## pseudomorphic Al0.25Ga0.75N on GaN(0001), N atom (bonded to 4 Ga at 1.93 to 1.97 Å; 3.2 Å from the defect's centre; 4.2 Å into the GaN from the interface at the Ga face (0001) of GaN) at an N vacancy (charge +1; 4.2 Å into the GaN from the interface at the Ga face (0001) of GaN) in a stack
r²SCAN ΔSCF on HSE06 geometries results
remark: atoms' shifts narrowly missed their lab check; one small model of the interface; the alloy is an ordered stand-in
ΔBE(N 1s) vs. the interior average of defect-free GaN: 0.40 eV

## Si3N4 on the polar faces of GaN, N atom (bonded to 4 Si at 1.86 to 1.95 Å; 3.2 Å from the defect's centre; 3.8 Å into the amorphous Si3N4 from the interface at the Ga face (0001) of GaN) at an N vacancy (charge +1; 5.3 Å into the amorphous Si3N4 from the interface at the N face (000-1) of GaN) in a stack
PBEsol ΔSCF on HSE06 geometries results
remark: atoms' shifts narrowly missed their lab check; one small model of the interface; includes a wider rearrangement of the stack; atoms move off their sites; a bond of the stack has broken
N 1s core-level shift relative to the same atom in the defect-free structure: 1.58 eV
contribution of initial-state effects to the nitrogen 1s XPS shift compared with the same atom without the defect: 1.83 eV
core-hole screening contribution to the N 1s shift with respect to the same atom in the absence of the defect: -0.25 eV

## monoclinic HfO2 [P21/c], N on O's site next to Sn on Hf's site, charge +1, on the O site with 3 Hf at 2.04 to 2.14 Å, atom: N with 1 O at 1.51 Å, 1 Sn at 2.11 Å and 2 Hf at 2.20 Å, part of the defect
PBEsol ΔSCF on r²SCAN geometries results
remark: such values missed their lab check
ΔEB(N 1s) relative to N_O (q = -1): 2.92 eV

## a-Si3N4 with 4.3 NH2/nm² and 4.3 NH/nm², N atom (in a molecule with no bond to the surface; bonded to 2 C and Si; one of 2 alike) of intact adsorbed SiMe2(NMe2)2, coverage = 0.86/nm2
PBEsol ΔSCF on r²SCAN+rVV10 geometries results
remark: not checked against measurements; one small patch, and a learned potential made the glass; the surface is metastable, as it has a lower form
ΔEb(N 1s) vs. N bound to 2 C and one Si in gaseous (CH3)2Si[N(CH3)2]2: -0.66 eV

## F–Si(100)(2×1) with one Si–F bond per dimer atom, N atom (bonded to 2 C and Zr, and to Si of the surface) of intact adsorbed ZrCp(NMe2)3, coverage = 0.85/nm2
PBEsol ΔSCF on r²SCAN+rVV10 geometries results
remark: not checked against measurements; at best metastable, as a reacted form is lower
ΔEB(N 1s) referenced to the mean of 3 N atoms bonded to 2 C and Zr in gas-phase CpZr(NMe2)3: 1.97 eV

## OH-terminated α-cristobalite SiO2(101) bearing 4.9 single Si–OH groups per square nanometer, N atom (in C8H21HfN2S; bonded to 2 C and Hf; one of 2 alike) of the adsorbed product of the step O-Hf(NEt2)3* + H2S → O-Hf(NEt2)2(SH)* + HNEt2 (earlier: Hf(NEt2)4 binds at O-H and loses NEt2 as HNEt2), coverage = 0.61/nm2
HSE06 ΔSCF on r²SCAN+rVV10 geometries results
remark: not checked against measurements; the product may have lower forms
N 1s core-level shift (CLS) vs. N bonded to 2 C and Hf in gas-phase TDEAH: 0.02 eV